PW91 run on AuZn3 (Pm-3m) finished: compression modulus = 137 GPa
PBE run on Ag6MoO8Si (R3) finished: compression modulus = 44 GPa